{"formula": "reaction CO2* → CO* + O* on Si-terminated CoSi2(111) precovered with 3.6 CO per nm²", "case": "supercell area of 1.12 nm²", "xc": "harmonic transition-state theory on RPBE//rev-vdW-DF2", "log10 of the forward rate coefficient in s⁻¹ at 200 °C": 6.8, "log10 of the forward rate coefficient in s⁻¹ at 300 °C": 8.1, "log10 of the forward rate coefficient in s⁻¹ at 400 °C": 9.0, "base-10 logarithm of the per-site reverse rate constant in s⁻¹ at 300 °C and unit coverages": 9.8}
{"formula": "surface reaction MoO2Cl2_ads → MoO2Cl_ads + Cl_ads on Mo(321) with 10.8 × 10¹⁴ cm⁻² of preadsorbed O", "case": "supercell area of 1.11 nm²", "xc": "harmonic transition-state theory on optB88-vdW//rev-vdW-DF2", "remark": "the same calculation in rev-vdW-DF2 missed its lab check on clean surfaces' barriers; the layer rearranges into a higher form than its reference, and a lower one may exist; an adsorbed state may be short-lived; may be too fast, as any rise to the separated fragments isn't counted; further bonds break past the saddle", "log10 of the forward rate coefficient in s⁻¹ at 200 °C": 11.1, "log10 of the forward rate coefficient in s⁻¹ at 300 °C": 11.4, "log10 of the forward rate coefficient in s⁻¹ at 400 °C": 11.6}
{"formula": "reaction Cu(CF3C(O)CC(CF3)O)(vtms)* → Cu(vtms)* + CF3C(O)CC(CF3)O* on Cu(111)", "case": "vtms: vinyltrimethylsilane, SiC5H12", "xc": "harmonic transition-state theory on RPBE//rev-vdW-DF2", "remark": "no saddle was found on the path", "log10 of the forward rate coefficient in s⁻¹ at 200 °C": 13.0, "log10 of the forward rate coefficient in s⁻¹ at 300 °C": 13.1, "log10 of the forward rate coefficient in s⁻¹ at 400 °C": 13.1}
{"formula": "the reaction SiClCH3* → CH3* + SiCl* on Si-terminated hexagonal MoSi2(10-11)", "xc": "harmonic transition-state theory on optB88-vdW//rev-vdW-DF2", "remark": "the same calculation in rev-vdW-DF2 missed its lab check on barriers", "log10 of the forward rate coefficient in s⁻¹ at 200 °C": -0.3, "log10 of the forward rate coefficient in s⁻¹ at 300 °C": 2.0, "log10 of the forward rate coefficient in s⁻¹ at 400 °C": 3.5, "base-10 logarithm of the per-site reverse rate constant in s⁻¹ at 300 °C and unit coverages": 1.3}
{"formula": "elementary step SiH3CH3* + * → CH3* + SiH3* on tetragonal WSi2(112) with Si termination", "xc": "harmonic transition-state theory on RPBE//rev-vdW-DF2", "remark": "the reactant is unbound in this method, so this means little", "log10 of the forward rate coefficient in s⁻¹ at 200 °C": -4.0, "log10 of the forward rate coefficient in s⁻¹ at 300 °C": -1.4, "log10 of the forward rate coefficient in s⁻¹ at 400 °C": 0.4}
{"formula": "the reaction CH2CHOH* → CH2COH* + H* on Ni(111)", "xc": "harmonic transition-state theory on r2SCAN+rVV10//rev-vdW-DF2", "remark": "the same calculation in rev-vdW-DF2 missed its lab check on barriers", "log10 of the forward rate coefficient in s⁻¹ at 200 °C": 9.1, "log10 of the forward rate coefficient in s⁻¹ at 300 °C": 9.8, "log10 of the forward rate coefficient in s⁻¹ at 400 °C": 10.2, "base-10 logarithm of the per-site reverse rate constant in s⁻¹ at 300 °C and unit coverages": 8.2, "log₁₀ of the surface reaction probability per collision from the gas phase at 300 °C": 0.0}
{"formula": "ligand detachment on Al-terminated Al3Ta(110) (Al(N(CH3)2) → Al + N(CH3)2, all species adsorbed)", "xc": "harmonic transition-state theory on optB88-vdW//rev-vdW-DF2", "remark": "the same calculation in rev-vdW-DF2 missed its lab check on barriers", "log10 of the forward rate coefficient in s⁻¹ at 200 °C": 10.3, "log10 of the forward rate coefficient in s⁻¹ at 300 °C": 11.0, "log10 of the forward rate coefficient in s⁻¹ at 400 °C": 11.4, "base-10 logarithm of the per-site reverse rate constant in s⁻¹ at 300 °C and unit coverages": 7.3}
{"formula": "Ir(acac)2* + H* → Ir(acac)* + Hacac* on Ir(111)", "case": "Hacac: acetylacetone (enol), acac: acetylacetonate", "xc": "harmonic transition-state theory on optB88-vdW//rev-vdW-DF2", "remark": "the same calculation in rev-vdW-DF2 missed its lab check on barriers; the saddle is only one stage's, and another may be higher; the barrier may be too low, as DFT didn't follow the whole path; DFT didn't follow the whole path", "log10 k_fwd (s⁻¹ per site, unit coverages) at 200 °C": 1.1, "log10 k_fwd (s⁻¹ per site, unit coverages) at 300 °C": 3.2, "log10 k_fwd (s⁻¹ per site, unit coverages) at 400 °C": 4.6, "base-10 logarithm of the per-site reverse rate constant in s⁻¹ at 300 °C and unit coverages": 4.9}
{"formula": "cleavage of chlorine from surface-bound RuCl4, with RuCl3 and Cl both staying adsorbed, on RuAl(100) terminated by aluminum", "xc": "harmonic transition-state theory on optB88-vdW//rev-vdW-DF2", "remark": "the same calculation in rev-vdW-DF2 missed its lab check on barriers", "log10 of the forward rate coefficient in s⁻¹ at 200 °C": 8.2, "log10 of the forward rate coefficient in s⁻¹ at 300 °C": 9.1, "log10 of the forward rate coefficient in s⁻¹ at 400 °C": 9.7, "log₁₀ of the surface reaction probability per collision from the gas phase at 300 °C": 0.0}
{"formula": "Ru(CO)(ads) → Ru(ads) + CO(ads) on Ru(0001)", "xc": "harmonic transition-state theory on r2SCAN+rVV10//rev-vdW-DF2", "remark": "the same calculation in rev-vdW-DF2 missed its lab check on barriers", "log10 of the forward rate coefficient in s⁻¹ at 200 °C": 9.9, "log10 of the forward rate coefficient in s⁻¹ at 300 °C": 10.5, "log10 of the forward rate coefficient in s⁻¹ at 400 °C": 10.8, "base-10 logarithm of the per-site reverse rate constant in s⁻¹ at 300 °C and unit coverages": 8.3}
{"formula": "CN* → C* + N* on the Si-terminated (10-12) surface of TaSi2", "xc": "harmonic transition-state theory on optB88-vdW//rev-vdW-DF2", "remark": "the same calculation in rev-vdW-DF2 missed its lab check on barriers; the surface itself rearranges", "log10 of the forward rate coefficient in s⁻¹ at 200 °C": 3.6, "log10 of the forward rate coefficient in s⁻¹ at 300 °C": 5.2, "log10 of the forward rate coefficient in s⁻¹ at 400 °C": 6.3, "base-10 logarithm of the per-site reverse rate constant in s⁻¹ at 300 °C and unit coverages": -0.3}
{"formula": "the reaction SiI2* → SiI* + I* on Si-terminated C49-TiSi2(021) (axes a < c < b)", "xc": "harmonic transition-state theory on optB88-vdW//rev-vdW-DF2", "remark": "the same calculation in rev-vdW-DF2 missed its lab check on barriers; an adsorbate has partly split; the saddle has no imaginary mode on a rigid slab", "log10 of the forward rate coefficient in s⁻¹ at 200 °C": 12.2, "log10 of the forward rate coefficient in s⁻¹ at 300 °C": 12.2, "log10 of the forward rate coefficient in s⁻¹ at 400 °C": 12.2}
{"formula": "cleavage of bromine from surface-bound SiBrCl, with SiCl and Br both staying adsorbed, on NbSi2(10-12) terminated by silicon", "xc": "harmonic transition-state theory on rev-vdW-DF2", "remark": "this method missed its lab check on barriers; the saddle has no imaginary mode on a rigid slab; the surface itself rearranges", "log10 of the forward rate coefficient in s⁻¹ at 200 °C": 11.1, "log10 of the forward rate coefficient in s⁻¹ at 300 °C": 11.3, "log10 of the forward rate coefficient in s⁻¹ at 400 °C": 11.4, "base-10 logarithm of the per-site reverse rate constant in s⁻¹ at 300 °C and unit coverages": 3.2}
{"formula": "reaction Ni(Cp)* → Ni* + (Cp)* on Si-terminated NiSi2(111)", "xc": "harmonic transition-state theory on RPBE//rev-vdW-DF2", "log10 of the forward rate coefficient in s⁻¹ at 200 °C": 7.9, "log10 of the forward rate coefficient in s⁻¹ at 300 °C": 8.8, "log10 of the forward rate coefficient in s⁻¹ at 400 °C": 9.4, "base-10 logarithm of the per-site reverse rate constant in s⁻¹ at 300 °C and unit coverages": 9.7}
{"formula": "bond-breaking step that turns adsorbed Al(C2H5)2Cl into adsorbed Al(C2H5)2 plus chlorine adatom on Al/Co-terminated CoAl(110)", "xc": "harmonic transition-state theory on r2SCAN+rVV10//rev-vdW-DF2", "remark": "the same calculation in rev-vdW-DF2 missed its lab check on barriers; the slab's lower magnetic state isn't used", "log10 of the forward rate coefficient in s⁻¹ at 200 °C": 11.9, "log10 of the forward rate coefficient in s⁻¹ at 300 °C": 12.1, "log10 of the forward rate coefficient in s⁻¹ at 400 °C": 12.2, "base-10 logarithm of the per-site reverse rate constant in s⁻¹ at 300 °C and unit coverages": 8.4, "log₁₀ of the surface reaction probability per collision from the gas phase at 300 °C": 0.0}
{"formula": "surface reaction SiH2F* → SiH2* + F* on the Ni-terminated δ-Ni2Si(100) surface (axes b < a < c)", "xc": "harmonic transition-state theory on optB88-vdW//rev-vdW-DF2", "remark": "the same calculation in rev-vdW-DF2 missed its lab check on barriers", "log10 of the forward rate coefficient in s⁻¹ at 200 °C": 0.5, "log10 of the forward rate coefficient in s⁻¹ at 300 °C": 2.7, "log10 of the forward rate coefficient in s⁻¹ at 400 °C": 4.3, "base-10 logarithm of the per-site reverse rate constant in s⁻¹ at 300 °C and unit coverages": 9.6}
{"formula": "SiBr* → Br* + Si* step on silicon-terminated Mo3Si(110)", "xc": "harmonic transition-state theory on optB88-vdW//rev-vdW-DF2", "remark": "the same calculation in rev-vdW-DF2 missed its lab check on barriers; the saddle is mainly another motion than the bond's breaking", "log10 of the forward rate coefficient in s⁻¹ at 200 °C": 10.3, "log10 of the forward rate coefficient in s⁻¹ at 300 °C": 10.7, "log10 of the forward rate coefficient in s⁻¹ at 400 °C": 11.0, "base-10 logarithm of the per-site reverse rate constant in s⁻¹ at 300 °C and unit coverages": 8.6}
{"formula": "reaction Al(C2H5)3Cl* + ScCp2* → Sc(C2H5)Cp2* + Al(C2H5)2Cl* on Al/Sc-terminated Al3Sc(111)", "xc": "harmonic transition-state theory on optB88-vdW//rev-vdW-DF2", "remark": "the same calculation in rev-vdW-DF2 missed its lab check on barriers; close to its periodic image, so may depend on the cell's size; only an estimate, as no saddle converged", "log10 k_fwd (s⁻¹ per site, unit coverages) at 200 °C": 3.4, "log10 k_fwd (s⁻¹ per site, unit coverages) at 300 °C": 4.6, "log10 k_fwd (s⁻¹ per site, unit coverages) at 400 °C": 5.4, "base-10 logarithm of the per-site reverse rate constant in s⁻¹ at 300 °C and unit coverages": 3.7}
{"formula": "*CH3CHCH2 → *CH3CHCH + *H over Rh(111)", "xc": "harmonic transition-state theory on rev-vdW-DF2", "remark": "this method missed its lab check on barriers", "log10 of the forward rate coefficient in s⁻¹ at 200 °C": 9.7, "log10 of the forward rate coefficient in s⁻¹ at 300 °C": 10.3, "log10 of the forward rate coefficient in s⁻¹ at 400 °C": 10.7, "base-10 logarithm of the per-site reverse rate constant in s⁻¹ at 300 °C and unit coverages": 8.1, "log₁₀ of the surface reaction probability per collision from the gas phase at 300 °C": 0.0}
{"formula": "reaction SiCH3* → CH3* + Si* on Si-terminated MnP-type RhSi(011) (axes b < a < c)", "xc": "harmonic transition-state theory on RPBE//rev-vdW-DF2", "log10 of the forward rate coefficient in s⁻¹ at 200 °C": 0.7, "log10 of the forward rate coefficient in s⁻¹ at 300 °C": 2.7, "log10 of the forward rate coefficient in s⁻¹ at 400 °C": 4.1, "base-10 logarithm of the per-site reverse rate constant in s⁻¹ at 300 °C and unit coverages": 1.4}
{"formula": "reaction Mo(CH3NCH2)* → Mo* + CH3NCH2* on Mo/N-terminated β-Mo2N(001)", "xc": "harmonic transition-state theory on optB88-vdW//rev-vdW-DF2", "remark": "the same calculation in rev-vdW-DF2 missed its lab check on barriers; the barrier may be too low, as DFT didn't follow the whole path", "log10 of the forward rate coefficient in s⁻¹ at 200 °C": 7.1, "log10 of the forward rate coefficient in s⁻¹ at 300 °C": 8.3, "log10 of the forward rate coefficient in s⁻¹ at 400 °C": 9.1, "base-10 logarithm of the per-site reverse rate constant in s⁻¹ at 300 °C and unit coverages": 7.4}
{"formula": "cleavage of bromine from surface-bound SiBrCl2, with SiCl2 and Br both staying adsorbed, on Mo5Si3(110) terminated by silicon", "xc": "harmonic transition-state theory on RPBE//rev-vdW-DF2", "log10 of the forward rate coefficient in s⁻¹ at 200 °C": 11.7, "log10 of the forward rate coefficient in s⁻¹ at 300 °C": 11.9, "log10 of the forward rate coefficient in s⁻¹ at 400 °C": 12.0, "base-10 logarithm of the per-site reverse rate constant in s⁻¹ at 300 °C and unit coverages": 3.0}
{"formula": "the reaction CH3C(CH3)N* → CH3C(CH2)N* + H* on Al-terminated θ-CuAl2(001)", "xc": "harmonic transition-state theory on r2SCAN+rVV10//rev-vdW-DF2", "remark": "the same calculation in rev-vdW-DF2 missed its lab check on barriers", "log10 of the forward rate coefficient in s⁻¹ at 200 °C": 3.5, "log10 of the forward rate coefficient in s⁻¹ at 300 °C": 5.3, "log10 of the forward rate coefficient in s⁻¹ at 400 °C": 6.5, "base-10 logarithm of the per-site reverse rate constant in s⁻¹ at 300 °C and unit coverages": 5.1}
{"formula": "Al(CH2CHCH2)(CH3)2* fragmentation step giving Al(CH3)2* + CH2CHCH2* on an IrAl(110) slab with an Al/Ir mixed termination", "xc": "harmonic transition-state theory on optB88-vdW//rev-vdW-DF2", "remark": "the same calculation in rev-vdW-DF2 missed its lab check on barriers", "log10 of the forward rate coefficient in s⁻¹ at 200 °C": 8.3, "log10 of the forward rate coefficient in s⁻¹ at 300 °C": 9.2, "log10 of the forward rate coefficient in s⁻¹ at 400 °C": 9.8, "base-10 logarithm of the per-site reverse rate constant in s⁻¹ at 300 °C and unit coverages": 5.9, "log₁₀ of the surface reaction probability per collision from the gas phase at 300 °C": 0.0}
{"formula": "reaction Si(CH3)3(N(CH3)2)* → Si(CH3)2(N(CH3)2)* + CH3* on W(110)", "xc": "harmonic transition-state theory on optB88-vdW//rev-vdW-DF2", "remark": "the same calculation in rev-vdW-DF2 missed its lab check on barriers", "log10 of the forward rate coefficient in s⁻¹ at 200 °C": 4.2, "log10 of the forward rate coefficient in s⁻¹ at 300 °C": 5.5, "log10 of the forward rate coefficient in s⁻¹ at 400 °C": 6.3, "base-10 logarithm of the per-site reverse rate constant in s⁻¹ at 300 °C and unit coverages": -5.3, "log₁₀ of the surface reaction probability per collision from the gas phase at 300 °C": -3.1}
{"formula": "bond-breaking step that turns adsorbed Ti(NH)Br4 into adsorbed Ti(NH)Br3 plus bromine adatom on N/Ti-terminated TiN(100)", "xc": "harmonic transition-state theory on optB88-vdW//rev-vdW-DF2", "remark": "the same calculation in rev-vdW-DF2 missed its lab check on barriers", "log10 of the forward rate coefficient in s⁻¹ at 200 °C": 8.7, "log10 of the forward rate coefficient in s⁻¹ at 300 °C": 9.4, "log10 of the forward rate coefficient in s⁻¹ at 400 °C": 9.8, "base-10 logarithm of the per-site reverse rate constant in s⁻¹ at 300 °C and unit coverages": 1.3}
{"formula": "the reaction Al(CH3)* + H* → Al* + CH4* on Al-terminated γ-TiAl(110)", "xc": "harmonic transition-state theory on rev-vdW-DF2", "remark": "this method missed its lab check on barriers", "log10 k_fwd (s⁻¹ per site, unit coverages) at 200 °C": -11.0, "log10 k_fwd (s⁻¹ per site, unit coverages) at 300 °C": -6.9, "log10 k_fwd (s⁻¹ per site, unit coverages) at 400 °C": -3.9, "base-10 logarithm of the per-site reverse rate constant in s⁻¹ at 300 °C and unit coverages": 0.2}
{"formula": "the reaction Co(iPr-amd)2* → Co(CH3CH(CH2)NC(CH3)NCH(CH3)CH3)(iPr-amd)* + H* on Co(0001)", "case": "iPr-amd: N,N'-diisopropylacetamidinate", "xc": "harmonic transition-state theory on rev-vdW-DF2", "remark": "this method missed its lab check on barriers", "log10 of the forward rate coefficient in s⁻¹ at 200 °C": 2.9, "log10 of the forward rate coefficient in s⁻¹ at 300 °C": 4.3, "log10 of the forward rate coefficient in s⁻¹ at 400 °C": 5.2, "base-10 logarithm of the per-site reverse rate constant in s⁻¹ at 300 °C and unit coverages": 0.0, "log₁₀ of the surface reaction probability per collision from the gas phase at 300 °C": 0.0}
{"formula": "the reaction Ti(CH3CH(CH3)O)* → Ti(CH3C(CH3)O)* + H* on Al-terminated Al3Ti(110)", "xc": "harmonic transition-state theory on r2SCAN+rVV10//rev-vdW-DF2", "remark": "the same calculation in rev-vdW-DF2 missed its lab check on barriers; the barrier may be too low, as DFT didn't follow the whole path", "log10 of the forward rate coefficient in s⁻¹ at 200 °C": 2.5, "log10 of the forward rate coefficient in s⁻¹ at 300 °C": 4.2, "log10 of the forward rate coefficient in s⁻¹ at 400 °C": 5.3}